Calculated properties

Compound, Symmetry, System, Method, Remark, Result
Mg₂Zn₂₂S₂₃, Pm, "neutral missing Zn atom (V_Zn), at the Zn-rich extreme", r2SCAN, -, formation energy 0.7 eV
MgNiIr, Imma, -, r2SCAN, -, density 10.54 g/cm³; energy above competing phases 15 meV/atom; cohesive energy 4.77 eV/atom; states at Fermi level 0.68 per eV per atom
BeGa₂Si₂O₈, I4₁/acd, -, r2SCAN, -, hole self-trapping energy 0.73 eV; depth of the self-trapped hole's level 2.06 eV
LiLaTe₂, R3̄m, -, r²SCAN+rVV10, -, net magnetic moment 0.0 μB per atom
TlGa₂(BO₃)₃, Cc, -, G0W0 from r²SCAN, -, calculated band gap by G0W0 4.82 eV
TaIrSn, P42/mmc, "neutral Ir vacancy, Ir-rich", r2SCAN, -, formation energy 4.9 eV
Sr₇Cu₁₆ZnO₂₄, Pmm2, -, r²SCAN+U, -, calculated band gap 1.6 eV
weberite-type Ca₂Sb₂O₇, -, -, r2SCAN, -, formation energy -2.4 eV per atom
LaRu₂Si, Cmcm, -, RPBE, −0.82 eV and −0.68 eV on other faces, adsorption energy of N by RPBE -0.96 eV
W₇Fe₈RuSi₈, F4̄3m, -, r2SCAN, -, net magnetic moment 0.0 μB per atom
LiFeAl₄O₈, F4̄3m, -, r²SCAN+U, -, volume 9 Å³ per atom
PrSiC₆, P6/mmm, (0001) facet, r²SCAN+D4, -, surface energy 0.2 J/m²
TaWB2, Pmmn, (111) surface, r2SCAN, "on (111), next to Ta, at a higher saddle than the lowest, with the bond at 1.21 Å", transition-state energy for splitting N2 in r2SCAN 0.03 eV
LaSe₂, P2₁/c, -, r²SCAN+rVV10, -, formation energy -2.0 eV per atom
TlIn2O4, Fd-3m, (111) surface, r2SCAN, -, surface energy 0.8 J/m²
Y₁₁AgNb₃ReO₂₈, P1, -, HSE06, -, volume 13 Å³ per atom